Crystal & Symmetry & Theory & Remark & Mixing enthalpy with respect to Imm2 YScAlN$_3$ and Imm2 YGaAlN$_3$ [meV atom⁻¹] \\
\hline
Y$_2$ScGaAl$_2$N$_6$ & C2, No. 5 & optB88-vdW & doubtful: it includes the strain energy of another functional's geometry & 7.218 \\